{"formula": "rhombohedral TlAlO2", "sg": "R32", "xc": "r2SCAN+SOC", "valence spin splitting [meV]": 0.00, "conduction spin splitting [meV]": 94}
{"formula": "CaLa2GeO6", "sg": "R-3", "xc": "r2SCAN+SOC", "valence spin splitting [meV]": 0.00, "valence spin splitting coefficient α [eV Å]": 0.00, "conduction spin splitting [meV]": 0.00, "conduction spin splitting coefficient α [eV Å]": 0.00}
{"formula": "Ag2Ti4O9", "sg": "C2/m", "xc": "r2SCAN+SOC", "valence spin splitting [meV]": 0.00, "valence spin splitting coefficient α [eV Å]": 0.00, "conduction spin splitting [meV]": 0.00, "conduction spin splitting coefficient α [eV Å]": 0.00}
{"formula": "rhombohedral Bi2SnSe4", "sg": "R-3m", "xc": "r2SCAN+SOC", "valence spin splitting [meV]": 0.00, "valence spin splitting coefficient α [eV Å]": 0.00, "conduction spin splitting [meV]": 0.00, "conduction spin splitting coefficient α [eV Å]": 0.00}
{"formula": "orthorhombic Sr2ZnBiSb", "sg": "Cmc21", "xc": "r2SCAN+SOC", "valence spin splitting [meV]": 28, "valence spin splitting coefficient α [eV Å]": 1.1, "conduction spin splitting [meV]": 30, "conduction spin splitting coefficient α [eV Å]": 1.4}
{"formula": "tetragonal Rb5Br4F", "sg": "I4", "xc": "r2SCAN+SOC", "valence spin splitting [meV]": 0.00, "conduction spin splitting [meV]": 0.00}
{"formula": "rhombohedral CsBiO3", "sg": "R-3", "xc": "r2SCAN+SOC", "valence spin splitting [meV]": 0.00, "valence spin splitting coefficient α [eV Å]": 0.00, "conduction spin splitting [meV]": 0.00, "conduction spin splitting coefficient α [eV Å]": 0.00}
{"formula": "tetragonal Ba2SnTe2F2", "sg": "P-4m2", "xc": "r2SCAN+SOC", "valence spin splitting [meV]": 260, "conduction spin splitting [meV]": 0.00, "conduction spin splitting coefficient α [eV Å]": 0.08}
{"formula": "monoclinic C3H8ClNO2", "sg": "P21/c", "xc": "r2SCAN+SOC", "valence spin splitting [meV]": 0.00, "valence spin splitting coefficient α [eV Å]": 0.00, "conduction spin splitting [meV]": 0.00, "conduction spin splitting coefficient α [eV Å]": 0.00}
{"formula": "C10H6CdN10O6", "sg": "C2/c", "xc": "r2SCAN+SOC", "valence spin splitting [meV]": 0.00, "valence spin splitting coefficient α [eV Å]": 0.00, "conduction spin splitting [meV]": 0.00, "conduction spin splitting coefficient α [eV Å]": 0.00}
{"formula": "orthorhombic AlAsO4", "sg": "C2221", "xc": "r2SCAN+SOC", "valence spin splitting [meV]": 0.00, "conduction spin splitting [meV]": 0.00}
{"formula": "tetragonal Rb2Cu2TiS4", "sg": "P42/mcm", "xc": "r2SCAN+SOC", "valence spin splitting [meV]": 0.00, "valence spin splitting coefficient α [eV Å]": 0.00, "conduction spin splitting [meV]": 0.00, "conduction spin splitting coefficient α [eV Å]": 0.00}